First-principles data

Formula, System, Method, Remark, Result
"Si(100)-(2×1), with one H on each dimer atom", "reaction SiMe3(NMe2) → SiMe3* + NMe2* (opening one of the surface's Si-Si bonds; SiMe3(NMe2) = (dimethylamino)trimethylsilane), 1.18 nm² cell", optB88-vdW//r²SCAN+rVV10, r2SCAN+rVV10 missed its lab check on barriers, activation energy from the adsorbed state 1.95 eV; ETS relative to the separated reactants 1.34 eV
a-SiO2 with an OH site density of 4.1 sites/nm², "reaction O-H* + Mo(C6H6)2 → O-Mo(C6H6)(C6H6·H)* at a full inhibitor layer of (dimethylamino)trimethylsilane (bound by SiMe3(NMe2) + H* → SiC3H9* + C2H7N; 2.8 per nm²), less one molecule per cell,, 1.45 nm² cell", optB88-vdW//r²SCAN+rVV10, not checked against measurements; one patch of a glass that a learned potential made; the slab has a lower form, activation energy from the adsorbed state 2.10 eV